{"formula": "In2NP", "sg": "P3m1", "xc": "PBE", "softest optical mode frequency at q = 0 (negative if unstable) [cm-1]": 60.73}
{"formula": "AgBiCrMoO8", "sg": "I-4", "xc": "CHGNet 0.3.0 (machine-learned potential)", "atomic volume [Å3/atom]": 13.5}
{"formula": "InAl2GaPAs3", "sg": "Pm, #6", "case": "+1% (001) biaxial strain", "xc": "MS2", "remark": "doubtful", "electron band mass [mₑ]": 0.18}
{"formula": "Fe-Pt-Pd compound FePtPd6", "sg": "Cmcm, #63", "xc": "PBE", "electronic density of states near the Fermi level (within about 0.4 eV) [states/eV per atom]": 1.189, "spin polarization ratio near the Fermi energy [%]": -28.69, "maximum local spin moment [μB]": 3.389}
{"formula": "BiTeF", "sg": "P63mc, #186", "xc": "PET-MAD-S 1.6+D3(BJ) (machine-learned potential)", "formation energy [eV per atom]": -1.23}
{"formula": "Ti3MoSi8 (titanium molybdenum silicide)", "sg": "C222, #21", "case": "+0.5% (001) biaxial strain", "xc": "CHGNet 0.3.0 (machine-learned potential)", "ΔE vs. the undeformed cell [meV per atom]": 0.451, "average in-plane normal stress (+ tensile, − compressive) [GPa]": 0.971}
{"formula": "SnZn3Fe8O16 (tin zinc iron oxide)", "sg": "P-4m2, #115", "xc": "PBE+U", "atomic volume [Å3/atom]": 11.4}
{"formula": "Pd-Au-Sn compound PdAuSn8", "sg": "C222, #21", "case": "-1.5% (001) biaxial strain", "xc": "WC", "remark": "doubtful", "electronic density of states near the Fermi level (within about 0.2 eV) [states/eV per atom]": 0.427}
{"formula": "NiSBr", "case": "ultrathin sheet, uniaxial ε = +6% along the shortest lattice translation", "xc": "LDA", "electronic density of states near the Fermi level (within about 0.2 eV) [states/eV per atom]": 0.659, "ΔE vs. the undeformed cell [meV per atom]": 22.21, "σ2D (uniaxial, tensile positive) [N/m]": 4.726}
{"formula": "B2AlP2Sb", "sg": "P3m1", "case": "on the lattice of B2AlP2As", "xc": "PBE", "calculated smallest direct gap [eV]": 1.159}
{"formula": "MoS2", "case": "sheet", "xc": "PBEsol", "VBM depth below vacuum [eV]": 5.94}
{"formula": "In3GaO6 (indium gallium oxide)", "sg": "R3, #146", "case": "-2% (0001) biaxial strain", "xc": "PET-OMat-S (machine-learned potential)", "atomic volume [Å3/atom]": 12.2}
{"formula": "Co-Ni-Cu-Sn compound CoNi3Cu2Sn2", "sg": "Pm, #6", "case": "+2.4% (010) biaxial strain, out-of-plane dimension fixed", "xc": "PBEsol", "average nearest-neighbour interatomic distance [Å]": 2.582, "min. Sn–1NN distance [Å]": 2.642, "longest Sn bond length in the first coordination shell [Å]": 2.760}
{"formula": "Bi2S", "sg": "P-3m1", "xc": "PBE+D3(BJ)", "atomic volume [Å3/atom]": 28.5}
{"formula": "KSbO2", "sg": "R-3m, #166", "xc": "r2SCAN", "atomic volume [Å3/atom]": 16.6}
{"formula": "CdTe (cadmium telluride)", "sg": "P6422, #181", "xc": "GLLB-SC", "calculated smallest direct gap [eV]": 0.658, "measured": "CdTe (F-43m): band gap = 1.5 eV (bulk)"}